DFT results

With DFT-HSE06, we obtain for triclinic As₄Be₇HgP₁₂Si₈ [P1, #1] a heat of formation of -0.35 eV/atom.
Calculations on monoclinic CuNd₂Te₄ [P2₁, #4] with r²SCAN+rVV10 yield a heat of formation of -1.25 eV/atom.